We ran PET-OMat-S (machine-learned potential) on monoclinic CsTlIn2Cl4 in P2/m and found that its lowest zone-center optical phonon frequency (negative if imaginary) is -56.56 cm-1.